Computed values

- triclinic CuHgSi₃As₅ (#1): r2SCAN net magnetization 0.00 μB/atom
- tetragonal Mn₄Ni₃Pt (#123): r2SCAN net magnetization 2.31 μB/atom